Computed values

According to transition-state theory on rev-vdW-DF2//r2SCAN+rVV10, the reaction Mo(CO)6 → MoC6O6(NH2)* (in which the surface's Si-N bond parts, with what it took from the surface in brackets) on a-Si3N4 with 4.3 NH2/nm² and 4.3 NH/nm² (1.16 nm² cell, gas at 10 Pa) (remark: this method missed its lab check on sticking probabilities; its edge-sharing tetrahedra may be unusually reactive; one patch of a glass that a learned potential made; the slab has a lower form; with estimated vibrations) has a common logarithm of the forward reaction rate coefficient (per second, from the adsorbed state) at 250 °C of -1.2.

According to HSE06 on r2SCAN geometries, an O atom (bonded to 3 In; 3.98 Å from the defect) at interstitial H (charge -1; as H on metal; nearest metals Ga at 1.6 Å, In at 2.7 Å, Ga at 2.7 Å, Ga at 2.9 Å and Zn at 2.9 Å) in reduced-density amorphous InGaZnO4 (ρ = 5.24 g cm⁻³) (remark: such values missed their lab check; a learned potential made the glass; usually not the lowest form at this charge) has a ¹⁷O NMR quadrupolar coupling parameter C_Q of 5.40 MHz.

At the HSE06 level, Fe hopping between interstitial positions in 4H-silicon carbide (path: the lowest for long-range travel within one plane, charge +2) (remark: a change of spin could lower the barrier; a rival form or path lies close; the supercell may bias an open shell's anisotropy; not checked against measurements) shows a lowest principal component of the activation elastic dipole tensor, transition state minus the orientation average of the ground state (positive if the crystal expands) of 3.2 eV, an intermediate principal value of the saddle-point elastic dipole tensor relative to the orientation-averaged ground state (positive = expansive) of 14.6 eV and a maximum eigenvalue of the elastic dipole difference P_saddle − ⟨P_gs⟩, with ⟨ ⟩ the average over orientations (positive = expansive) of 24.8 eV.

At the optB88-vdW//rev-vdW-DF2 level, CuI on Cu(111) (remark: the same calculation in rev-vdW-DF2 missed its lab check on binding energies) shows a harmonic free energy of adsorption at 10 Pa and 200 °C of -1.41 eV, a harmonic free energy of adsorption at 10 Pa and 300 °C of -1.17 eV and a harmonic free energy of adsorption at 10 Pa and 400 °C of -0.94 eV.

According to r2SCAN, a Ga atom (bonded to 5 O; 3.77 Å from the defect) at an O vacancy holding one H (charge -1; as H on metal; the missing O was bonded to 3 Ga; nearest metals Ga at 1.3 Å, Ga at 1.8 Å, Ga at 2.5 Å, Ga at 3.0 Å and Ga at 3.1 Å) in a-Ga2O3 (remark: not checked against measurements; a learned potential made the glass; metals trap two of the electrons, and in HSE06 such forms are almost never as stable as charge +1; without the cell's charged background, about 0.2 eV higher per unit of positive charge; with the core hole its sign may differ) has a Ga 1s binding energy shift in the initial-state approximation, relative to the Ga mean in the pristine film of 0.41 eV and an initial-state chemical shift of the Ga 1s XPS binding energy from the same atom's defect-free value of 0.39 eV.

According to optB86b-vdW on r2SCAN geometries, Al migration by the vacancy mechanism in RuTi (Pm-3m) (on Ti's site, paired with a vacancy of Ti) (remark: not checked against measurements; an upper bound; activation energies built on it missed their lab check) has a migration barrier in all three dimensions of 2.64 eV and a highest transition-state energy among the impurity hops, referenced to the ground-state impurity–vacancy complex of 2.20 eV.

According to r2SCAN-D4//PBE0-D3(BJ), the gas-phase reaction WMe6 + H2O → WMe5(OH) + CH4 (remark: not checked against measurements) has a molar enthalpy of reaction, Δ_rH_m, at 298 K of -144.3 kJ mol⁻¹.

At the r2SCAN level, a freestanding 0.66 nm thick membrane with (100) surface orientation, made of cobalt monosilicide (CoSi) (P2_13) (12 atomic layers, both faces Co/Si-terminated and cut 0.87 Å above the next Co/Si layer, with 5.2 N atoms/nm² adsorbed in an ordered layer on the top face) (remark: magnetic here, unlike the bulk, perhaps spuriously; functionals differ widely on its moments) shows a max. site magnetic moment of 0.85 μB, a minimum local magnetic moment (negative if antiparallel to the largest) of -0.04 μB and a signed sum of atomic magnetic moments in the 13-atom cell of 3.61 μB.

At the r2SCAN-D4//ωB97X-D3(BJ) level, the gas-phase reaction e + MoF2Cl3 → MoF2Cl2 + Cl⁺ + 2e (remark: not checked against measurements) shows a thermochemical threshold E_th(0 K) of 15.63 eV.

At the r2SCAN+rVV10 level, the reaction SiMe3(NMe2) → C5H14NSi* + H* (by C-H scission, on the surface's metal atoms; SiMe3(NMe2) = (dimethylamino)trimethylsilane) on O-precovered Mo(110) (θ = 0.5 ML, threefold hollows, 2×1 structure) (1.12 nm² cell) shows a d_TS(C–H) of the bond cleaved in the reaction of 1.98 Å, a lower limit on the imaginary-mode wavenumber at the TS of 345 cm^-1 and a ΔE_ZPE of the transition state with respect to the isolated reactants of -0.11 eV.

According to scalar-relativistic LDA, an isolated pair of neutral Mg and Se atoms (lowest electronic state found, relative to the separate atoms) (remark: not checked against measurements) has a potential energy of interaction with the atoms 0.5 Å apart of 824.7 eV, a potential energy of interaction with the atoms 0.6 Å apart of 480.4 eV, a potential energy of interaction with the atoms 0.7 Å apart of 279.1 eV, a potential energy of interaction with the atoms 0.8 Å apart of 165.6 eV, a potential energy of interaction with the atoms 0.9 Å apart of 102.4 eV and a potential energy of interaction with the atoms 1 Å apart of 65.91 eV.

According to r2SCAN, a Zn atom (bonded to 4 O; 3.77 Å from the defect) at an O vacancy holding one H (charge -1; as H on metal; the missing O was bonded to 1 In, 2 Ga and 1 Zn; nearest metals Ga at 1.7 Å, Ga at 1.7 Å, Zn at 1.9 Å, In at 2.6 Å and Ga at 3.2 Å) in amorphous In-Ga-Zn oxide (In:Ga:Zn = 1:3:6) (remark: not checked against measurements; a learned potential made the glass; metals trap two of the electrons, and in HSE06 such forms are almost never as stable as charge +1; without the cell's charged background, about 0.2 eV higher per unit of positive charge; with the core hole its sign may differ) has a Zn 1s binding energy shift in the initial-state approximation, relative to the Zn mean in the pristine film of 0.32 eV and an initial-state chemical shift of the Zn 1s XPS binding energy from the same atom's defect-free value of -0.15 eV.